Formula & Theory & Remark & Result \\
\hline
Al(CH$_{3}$CH(CH$_{2}$)CH$_{3}$)3 + NiCl$_{2}$ → Al(CH$_{3}$CH(CH$_{2}$)CH$_{3}$)3Cl + NiCl (all species adsorbed, NiAl(110), Al/Ni termination) & rev-vdW-DF2 & DFT didn't follow the whole path & Ni-Cl distance in the transition state (breaking bond) 3.11 Å; Al-Cl distance in the transition state (forming bond) 3.32 Å; magnitude of the transition state's imaginary frequency (rigid slab) 9 cm-1; net Bader charge on the adsorbate in the transition state -1.78 e; zero-point correction to the forward barrier 0.00 eV \\
NiCl* → Ni* + Cl* on Si-terminated NiSi$_{2}$(111) & rev-vdW-DF2 & - & Ni-Cl distance in the transition state (breaking bond) 3.15 Å; magnitude of the transition state's imaginary frequency (rigid slab) 70 cm-1; net Bader charge on the adsorbate in the transition state -0.80 e; zero-point correction to the forward barrier -0.01 eV \\
NiCl_ads → Ni_ads + Cl_ads on the (111) surface of nickel & rev-vdW-DF2 & - & Ni-Cl distance in the transition state (breaking bond) 2.77 Å; magnitude of the transition state's imaginary frequency (rigid slab) 37 cm-1; net Bader charge on the adsorbate in the transition state -0.32 e; zero-point correction to the forward barrier -0.01 eV \\
NiCl$_{2}$* + H* → NiCl* + HCl* on δ-Ni$_{2}$Si(100) (Ni termination, b < a < c) & rev-vdW-DF2 & the saddle has no imaginary mode on a rigid slab & Ni-Cl distance in the transition state (breaking bond) 4.22 Å; Cl-H distance in the transition state (forming bond) 1.47 Å; net Bader charge on the adsorbate in the transition state -0.59 e; zero-point correction to the forward barrier -0.05 eV \\